Computed values

Formula, Space group, Case, Functional, Remark, Result
Al1 In1 P2, "P-4m2, no. 115", "Ga incorporated on the Al sublattice, substituted fraction x = 1/8", PBEsol+D3(BJ), doubtful: it includes the strain energy of another functional's geometry, ΔE_sub 0.38 eV
N1 P3 Ta2 Ti2, "I4/mmm, no. 139", -, PBE+rVV10L, doubtful: it includes the strain energy of another functional's geometry, "energy of mixing ΔE_mix (reference states: TaTiN2 and TaTiP2, both in space group P4/mmm) 185.6 meV atom⁻¹"